Computed values

According to r²SCAN, CsIOF4 (space group Pnma, orthorhombic) has a root-mean-square displacement of iodine atoms along b at 298 K of 0.161 angstrom. According to r²SCAN, LiMg2AtO6 (space group R3, rhombohedral) has a convex hull distance ΔE_hull of 80 meV atom⁻¹. According to r2SCAN+rVV10, PbI2 on ZrSe3 has an interlayer dipole step of -0.016 eV. According to r2SCAN+SOC, La2Mn2Fe15 (space group R-3m, rhombohedral) has a magnetic anisotropy constant K of 0.13 MJ/m³, a magneto-crystalline anisotropy energy E_MCA of 0.013 meV per magnetic atom, a magnetic anisotropy field H_K of 0.17 T, a hardness parameter κ of 0.21 and a theoretical (BH)_max of 230 kJ/m³. At the r²SCAN level, the Mössbauer signal from 197Au nuclei in PdAu (space group C2/m, monoclinic) shows a ΔE_Q(Au) of -0.11 mm/s, an electric field gradient (EFG) V_zz at gold nuclei of -0.92 ×10²¹ V/m² and an asymmetry parameter η of the Au EFG tensor of 0.82. According to r2SCAN+U+rVV10, FeCl6 (space group P-1) has an energy separation to the next valence band of the same spin of 0.03 eV. According to r2SCAN+SOC, V3CrGa2N2 (space group P3m1, trigonal) has a magnetic anisotropy constant K of 0.15 MJ/m³ and a magneto-crystalline anisotropy energy E_MCA of 0.028 meV per magnetic atom. At the r²SCAN level, RaFeAsO (space group P4/nmm, tetragonal) shows a ΔH_f of -1.1 eV atom⁻¹. At the r2SCAN+SOC level, LaCoRu2B2 (space group Cmmm) shows an orbital magnetic moment of cobalt with spins along [1 −0.85 0] of 0.036 μB, an orbital magnetic moment of ruthenium with spins along [1 −0.85 0] of 0.004 μB and a ruthenium orbital moment m_orb for S ∥ c of 0.008 μB. According to r2SCAN+rVV10 with HSE06 band edges, cubic PbTe(110) grown on tetragonal Cu2S(100) (remark: this method missed its lab check) has an E_v(PbTe) - E_v(Cu2S) of 0.26 eV and an E_c(PbTe) - E_c(Cu2S) of -0.85 eV. According to r2SCAN+SOC, Ni5Pd2Pt2 (space group C2/m, monoclinic) has a magnetic anisotropy constant K of 1.97 MJ/m³, a magneto-crystalline anisotropy energy E_MCA of 0.28 meV per magnetic atom, a magnetic anisotropy field H_K of 8.6 T, a hardness parameter κ of 2.74 and a theoretical (BH)_max of 65 kJ/m³. According to r²SCAN, Au14GeSb (space group Amm2, orthorhombic) has an asymmetry parameter η of the Ge EFG tensor of 0.10. At the r2SCAN+SOC level, Mn3CuAl4 (space group P4/mmm, tetragonal) shows a magnetic anisotropy constant K of -0.016 MJ/m³ and a magneto-crystalline anisotropy energy E_MCA of -0.0035 meV per magnetic atom. According to r2SCAN+rVV10, orthorhombic Mo2C(010) deposited on orthorhombic ScAlN2(010) [wurtzite (10-10)] (remark: this method failed a lab check: work of separation) has an interfacial work of separation of 2.70 J/m^2. According to r2SCAN shifted to the HSE06 gap, Li2Ca3NpO6 (space group C2/m) has a calculated absorption threshold measured from the band-gap energy of 0.19 eV, an absorption threshold for vertical transitions at α = 10 μm⁻¹ of 5.00 eV and a photovoltaic efficiency limit of a 0.5 μm film from direct optical transitions of 0.1 %. According to r2SCAN+SOC, LaFeCuSi2 (space group I-4m2) has a magnetic anisotropy constant K of 0.061 MJ/m³ and a magneto-crystalline anisotropy energy E_MCA of 0.033 meV per magnetic atom.